Computed values

* RuPt (R-3m): HSE06 hybrid DFT (remark: doubtful: it includes the strain energy of another functional's geometry) ΔH_f 0.1 eV/atom
* ordered Zr0.5Ti2.5Co2Si3 (Amm2): r2SCAN+rVV10 mean density of states in a window of roughly ±0.4 eV centred on E_F 0.728 states/eV per atom
* Ca2MgPt7P3 (I-4m2), neutral Pt vacancy (site 2 of 4), 26-atom cell, from the pure elements: MS-B86bl (remark: doubtful: it includes the strain energy of another functional's geometry) defect formation enthalpy ΔH_f 1.4 eV
* dicerium trisulfide (Ce2S3) (Pnma), (0 1 0) face, 7.9 Å slab: DFT (PBEsol) magnetic moment 0.4 μ_B/atom